Compound; Space group; Functional; Calculated smallest direct gap [eV]
Pb4CdS4Te; I4/m; TPSS; 1.013
GeS7Sb4; #164; LDA (VWN); 0.357